Calculated properties

Co<sub>15</sub>Pt<sub>5</sub>Cu<sub>3</sub>Ga [P-3m1] by r2SCAN -> atomic volume 12 Å³/atom
ZnTiO3 [Fddd] by HSE06 -> net magnetic moment μ 0.0 Bohr magnetons per atom
Hf<sub>7</sub>TeO<sub>16</sub> [P1] by HSE06 -> calculated energy gap 4.3 eV
Ta<sub>4</sub>O<sub>9</sub> [C2/c] by HSE06 -> formation enthalpy -2.8 eV atom⁻¹
Hf<sub>10</sub>Ga<sub>3</sub>Sn<sub>2</sub>C<sub>6</sub> [P-6m2] by r2SCAN -> shear modulus of elasticity 104 GPa, E 254 GPa
Rb<sub>2</sub>BaO<sub>2</sub> [P-3m1] by HSE06 -> calculated direct band gap 2.83 eV
Mg<sub>3</sub>CoO<sub>4</sub> [I-43m] by r2SCAN+U -> mass per unit volume 4.33 g/cm³, E<sub>hull</sub> (compound itself excluded from the hull) 5 meV atom⁻¹
SrLaAlTiO6 [Pmmm], (011) surface by r2SCAN (remark: may be polar) -> γ<sub>surf</sub> 2.8 J m-2
TiAuGa<sub>2</sub> (111) surface [P4/mmm] by r2SCAN -> vacuum work function 4.4 eV
Zn<sub>3</sub>TeO<sub>4</sub>F<sub>4</sub> [P2/c] by r2SCAN+rVV10 -> net magnetic moment μ 0.0 Bohr magnetons per atom
Ti<sub>3</sub>As<sub>3</sub>Te [I-43m] by PBEsol -> mass per unit volume 6.20 g/cm³, E<sub>hull</sub> (compound itself excluded from the hull) 104 meV atom⁻¹, total density of states (TDOS) at E<sub>F</sub> 0.61 per eV per atom
Zr<sub>2</sub>Hg<sub>4</sub>In<sub>2</sub>N (0001) surface [P-3m1] by r2SCAN+rVV10 -> vacuum work function 4.5 eV